Simulation summary

Q: What does HSE06 on r²SCAN geometries give for a Ga atom (neighbours O at 1.77, 1.82, 1.87 and 1.88 Å; nearest metal Ga at 2.80 Å; 5.43 Å from the defect) at an O vacancy holding one H (charge 0; as H on metal; the missing O was bonded to 3 Ga; nearest metals Ga at 1.7 Å, Ga at 1.8 Å, Ga at 2.4 Å, Ga at 3.0 Å and Ga at 3.2 Å) in am-Ga2O3 (remark: a learned potential made the glass; this form is never the stable one in HSE06)?
A: The spin-up minus spin-down s-electron count in the atomic PAW sphere is 0.001 electrons, the n_p↑ − n_p↓ within the atomic PAW sphere is 0.002 electrons and the d spin density integrated over the atom's PAW sphere is 0.001 electrons.

Q: What does HSE06 (partly with r²SCAN force constants) + T-matrix and Boltzmann transport give for the P_In defect in InN (indium nitride) (direction-averaged, q = +2, n_def = 1e20 cm⁻³, carrier-phonon scattering not included) (remark: the same calculation in r2SCAN missed its lab check on dopants that give free carriers; the defect's scattering is probably a little low)?
A: The phonon thermal conductivity at 300 K with defect-induced force-constant changes but no mass difference is 68.0 W/mK.

Q: What does transition-state theory on RPBE//r²SCAN+rVV10 give for the etch step *ReF5 + *F → ReF6(g) (the Re is an adatom, and takes F from the terrace) on Re(0001) with a terrace F density of 8.6 per nm² (cell area 1.05 nm²) (remark: not checked against measurements; the products lie above the transition state)?
A: The lg(k/s⁻¹) for passage over the barrier at 25 °C is -11.0, the lg(k/s⁻¹) for passage over the barrier at 250 °C is -0.9 and the lg(k/s⁻¹) for passage over the barrier at 600 °C is 4.4.

Task: estimate the r²SCAN on r²SCAN+rVV10 geometries result for the reaction Si-O + NH3 → Si-NH2 + H-O of one molecule with one Si-O bond in SiO2 in non-crystalline form (attack on Si bonded to 4 O, cleaving one typical 1.63 Å bond to O that bridges 2 Si at 126°) (remark: barely checked against measurements; a learned potential made the glass; other bonds change too; probably about 0.2 eV too low, to judge by coupled cluster on molecules; includes the molecule's move from another atom, where it may react more easily).
Answer: E_act with respect to the molecule's most favorable state next to the bond 2.03 eV

Q: What does r²SCAN with semicore states give for an In atom (bonded to 5 O at 2.07 to 2.21 Å) in a-InGaZnO4 (cooling rate 3 K/ps) (melt-quench model no. 5, without defects) (remark: such values missed their lab check, which had only other elements; a learned potential made the glass)?
A: The ¹¹⁵In nuclear quadrupole coupling constant (C_Q) is 300 MHz.

Task: estimate the BEEF-vdW on rev-vdW-DF2 geometries result for an ordered monolayer of the alcohol C12H26O (R-OH → RO* + H*, R = dodecyl, H* on a surface anion) on bare α-Al2O3(0001) (5.11 molecules per nm², 1 per cell) (remark: this kind of calculation missed its lab check; such changes were mostly too negative).
Answer: work function change upon coating (vacuum level shift, no band bending) 1.42 eV

Task: estimate the rev-vdW-DF2 result for the reaction BNB* → BN* + B* on Ru(10-15) (remark: this method missed its lab check).
Answer: E_a from the adsorbed reactant 1.20 eV

Q: What does DFT-PBEsol give for S on Si's site in B20 CoSi [P213] (remark: not checked against measurements)?
A: The relaxation volume is 0.3 Å3, the rate of change of formation energy with (001) in-plane biaxial tensile strain is -6 meV/% and the ∂E_form/∂ε for [100] uniaxial loading with free lateral relaxation, tensile strain positive is -2 meV/%.